Simulation summary

Within r2SCAN, hexagonal zinc metatitanate is found to have a formation energy of -2.7 eV/atom. Experimentally, ZnTiO3 (R-3) has a formation enthalpy of -309.1 kcal/mol (298 K).